Computed values

We ran HSE06 on Zn₂Au₅ (001) in C2/c (3.7 Å thick) and found that its computed bandgap is 0.00 eV.

When As substituting for Sn in Ca2SnO4 in Pbam (1 in 4) is calculated with vdW-DF3-opt2, the computed largest Eg near the Fermi energy is 1.954 eV and the computed highest occupied to lowest unoccupied eigenvalue gap is 0.000 eV. Experiment gives undoped Ca2SnO4 (Pbam) a band gap of 5.05 eV.

When W substituting for Nb in CrTa2NbC4 in R3m (1 in 4) is calculated with OFR2 (remark: doubtful: it includes the strain energy of another functional's geometry), the substitution energy is 1.64 eV.

When Zn₄HgS₄Se (100) in Imm2 (7.8 Å thick) is calculated with r²SCAN, the conduction band minimum below the vacuum level is 4.05 eV.